First-principles data

CsRbH2Br2Cl2 in #5
functional: HSE
average nearest-neighbor distance for chlorine atoms: 1.397 Å
average nearest-neighbor distance for bromine atoms: 1.930 Å

Te2O3ClF in P1
functional: HSE06+D3
average nearest-neighbor distance for chlorine atoms: 2.459 Å

Rb3RhCl5F in #8
functional: HSE
average nearest-neighbor distance for chlorine atoms: 2.348 Å
average nearest-neighbor distance for fluorine atoms: 2.012 Å

Rb2ZrBr3Cl3 in #42
functional: HSE
average nearest-neighbor distance for chlorine atoms: 2.453 Å